an adlayer of NH3 on Ir(211), 1.09 nm² cell | RPBE//rev-vdW-DF2 (remark: at best metastable in rev-vdW-DF2) | mean adsorption energy per adsorbate (negative if bound) (9.1 per nm²) 0.02 eV
In in place of one Al atom 2.1 Å below the Al/Co-terminated CoAl(110) surface | r²SCAN+rVV10 on rescaled rev-vdW-DF2 geometries (remark: the same calculation in rev-vdW-DF2 missed its lab check on pure metals; the slab may have a lower magnetic state; run without spin, though it may be magnetic) | substitution energy (In taken from gaseous InH3 minus 3/2 H2, Al returned to solid Al) 0.23 eV | segregation energy (from the like site 4.1 Å deep, negative if this site is favored) -0.03 eV